Calculated properties

| crystal | symmetry | theory | result |
|---|---|---|---|
| In4IrLa | Cmcm, orthorhombic | r²SCAN | shear modulus 34 GPa; elastic modulus (E) 89 GPa |
| Rb2CaF4 | I4/mmm | r2SCAN+rVV10 | bulk modulus K 44 GPa |
| HgC3NH10I3 | P21/c, monoclinic | r2SCAN+rVV10 | atomic volume 16.3 Å³ per atom |
| La4PdCu3 | Pm | r²SCAN | mass density 7.09 g/cc; signed distance to the hull of all other phases (positive above) 7 meV/atom; E_coh 4.27 eV atom⁻¹; DOS at EF 0.94 per eV per atom |